First-principles data

transition-state theory on r2SCAN+rVV10 run on α-cristobalite SiO2(101) with 4.9 single silanols per nm², reaction B-O-H* + TiCl4 → B-O-TiCl3* + HCl (next cycle's ligand exchange; following O-H* + BCl3 → O-BCl2* + HCl and then O-BCl2* + H2O → O-BCl(OH)* + HCl and then O-BCl(OH)* + H2O → O-B(OH)2* + HCl; the grafted B is bonded to one O of the surface), 1.63 nm² cell (remark: this method missed its lab check on barriers) finished: log10 of the rate of crossing the barrier in s⁻¹ (from the gas at 1 Torr, per free site, 100 °C) = -0.5, log10 of the rate of crossing the barrier in s⁻¹ (from the gas at 1 Torr, per free site, 200 °C) = -0.3, log10 of the rate of crossing the barrier in s⁻¹ (from the gas at 1 Torr, per free site, 300 °C) = -0.1, log10 of the rate of crossing the barrier in s⁻¹ (from the gas at 1 Torr, per free site, 400 °C) = 0.1, log10 of the rate constant of crossing the barrier in s⁻¹ (from the adsorbed state, 100 °C) = 3.4, log10 of the rate constant of crossing the barrier in s⁻¹ (from the adsorbed state, 200 °C) = 5.5
r²SCAN run on amorphous 1:1:2 indium-gallium-zinc oxide, Ga atom (with a share of the trapped electrons; neighbours O at 1.88, 1.91 and 1.92 Å; nearest metal Zn at 2.58 Å; 1.63 Å from the defect) at an O vacancy with one H 2.2 Å away (charge -1; as H on metal; the missing O was bonded to 2 Ga and 1 Zn; the metals nearest to the vacant site are Ga at 1.6 Å, Zn at 1.7 Å, Ga at 2.7 Å, Zn at 3.1 Å and Zn at 3.2 Å) (remark: a learned potential made the glass; metals trap two of the electrons, and in HSE06 such forms are almost never as stable as charge +1; includes a lasting rearrangement of the glass) finished: gain of s electrons in the atom's sphere (relative to the same atom without the defect) = 0.10
optB86b-vdW on r2SCAN geometries run on Ru2Al3 (space group I4/mmm), vacancy-mediated Rh diffusion, on the Ru sublattice, in a pair with one Ru vacancy (remark: not checked against measurements; an upper bound; activation energies built on it missed their lab check) finished: migration barrier (within the (001) plane) = 3.11 eV, upper bound on the migration barrier (in all three dimensions) = 6.45 eV, top of the highest hop in which the guest moves (above the lowest guest-vacancy pair) = 2.87 eV
r2SCAN+rVV10 run on bilayer of GaSe-type GaInTe2 (Te-Ga-In-Te from the bottom) on GaSe-type GaInTe2 (Te-In-Ga-Te from the bottom) in AbbA BaaB stacking, stacking notation starts at the bottom, capitals mark anions (remark: not checked against measurements) finished: valence band maximum relative to the vacuum above (at 0.12 of the way from Γ to K) = -5.286 eV, share of the valence band maximum on layer 1 from the bottom = 50 %, share of the valence band maximum on layer 2 from the bottom = 50 %, conduction band minimum relative to the vacuum above (at M) = -4.189 eV, share of the conduction band minimum on layer 1 from the bottom = 50 %, share of the conduction band minimum on layer 2 from the bottom = 50 %
r²SCAN run on amorphous indium gallium oxide with an atomic In:Ga ratio of 2:1, O atom (bonded to 4 In; 3.86 Å from the defect) at an O vacancy (charge 0; the missing O was bonded to 2 In and 1 Ga; nearest metals In at 1.9 Å, In at 2.1 Å, Ga at 2.2 Å, In at 3.6 Å and In at 3.6 Å) (remark: not checked against measurements; a learned potential made the glass; it may ionize in a larger cell; with the core hole its sign may differ) finished: initial-state O 1s binding-energy shift (relative to its element's mean in the defect-free film) = 0.21 eV, initial-state O 1s binding-energy shift (relative to the same atom without the defect) = 0.05 eV
rev-vdW-DF2 run on Si0.5Ge0.5(100) with every dimer's Si capped by OH and its Ge by H, the OH groups on alternate sides of the row, band of the antisymmetric Hf-Cl stretch of Cl bonded to Hf (mixed with the motion of the slab's own bonds; 2 modes per cell) at the reacting site after the step O-H* + HfCl4 → O-HfCl3* + HCl, computational cell 1.2 nm² in area (remark: one random arrangement of the alloy; the product may have lower forms; less sure, as it couples to atoms that were held) finished: harmonic wavenumber (intensity-weighted mean) = 377 cm-1
HSE06 on r2SCAN geometries run on SiC (space group P63mc), interstitial nickel at an a-type threading edge dislocation (TED), 4H form, slip vector 1/3⟨11-20⟩ on (1-100), line sense along [0001], best core structure found by energy, defect repeat distance along the line 10.1 Å (remark: the same calculation in r2SCAN missed its lab check in Si; the clean core has a lower form, which was corrected for; may not be converged with the cell's size; a better reconstructed core would probably bind less) finished: binding energy to the dislocation (positive if they attract, charge 0) = 6.37 eV
harmonic transition-state theory on optB88-vdW//rev-vdW-DF2 run on the reaction CH3CH2OH* → CH2CH2OH* + H* on Mo(110) precovered with 2.3 acac per nm², 1.75 nm² cell, acac: acetylacetonate (remark: the same calculation in rev-vdW-DF2 missed its lab check on clean surfaces' barriers; the layer has a lower arrangement that the search missed) finished: log10 of the forward rate constant in s⁻¹ (200 °C) = 4.3, log10 of the forward rate constant in s⁻¹ (300 °C) = 5.6, log10 of the forward rate constant in s⁻¹ (400 °C) = 6.5, log10 of the backward rate constant in s⁻¹ (300 °C, per site at unit coverages) = 5.5